DFT results

- Ge dangling bond (backed by three O) with added Cl near the interface of nitrided GeO2 on Ge(001), 5.1 Å into the a-GeO2 from interface 1: r2SCAN meta-GGA (remark: one site in one model; the site was built around H, so may be tight; a lower structure may be missing; not checked against measurements) binding energy of Cl relative to a free Cl atom (positive if bound), charge state 0 before and after binding 3.81 eV, Cl detachment energy to a free atom (electron chemical potential at the Ge conduction band bottom, positive if bound) 3.70 eV
- an O vacancy with added Cl near the interface of amorphous Al2O3 on monolayer MoS2, 1.5 Å into the amorphous Al2O3 from interface 1: HISS (remark: one site in one model; not checked against measurements) binding energy of Cl relative to a free Cl atom (positive if bound), charge state +1 before and after binding 5.36 eV
- Si DB (back bonds: 2 Si, 1 O) + Cl near the Al2O3/Si(001) interface, 0.6 Å beneath the top (001) surface of Si in contact with Al2O3, interface 1: HSE06 hybrid DFT (remark: one site in one model; the site was built around H, so may be tight; a lower structure may be missing; not checked against measurements) binding energy of Cl relative to a free Cl atom (positive if bound), charge state 0 before and after binding 3.47 eV, E_b vs. free Cl atom (E_F = E_V of Si, positive if bound) 2.89 eV, chlorine binding energy referenced to the free atom for a Fermi level in the middle of the silicon band gap (positive when bound) 3.45 eV, Cl detachment energy to a free atom (electron chemical potential at the Si conduction band bottom, positive if bound) 3.28 eV
- an O vacancy with added Cl near the interface of Al2SiO5 on GaN(0001), 0.8 Å into the amorphous Al2SiO5 from interface 1, the Ga face, (0001), of GaN against Al2SiO5: r2SCAN meta-GGA (remark: one site in one model; a lower structure may be missing; not checked against measurements) binding energy with respect to free atomic chlorine (positive if favorable) for a Fermi level at the GaN valence band edge 1.80 eV, energy gain on capture of a neutral Cl atom from vacuum (Fermi level at the centre of the GaN gap, positive if exothermic) 2.98 eV